Rh₇Cr₃ (space group Amm2)
functional: r²SCAN
incompressibility: 214 GPa